Simulation summary

crystal & space group & theory & result \\
\hline
InCrO3 & R-3, No. 148 & r²SCAN+U & volume 11.2 Å³/atom \\
BiVO4 & Ama2 & r2SCAN meta-GGA & formation energy -2.05 eV/atom \\
Cr2Ge & P4/nmm, No. 129 & r2SCAN meta-GGA & volume 15.1 Å³/atom \\
TiVMn3Sn & P3m1, No. 156 & r2SCAN meta-GGA & density 6.91 g/cm³; cohesive energy 3.91 eV/atom; states at Fermi level 0.644 per eV per atom \\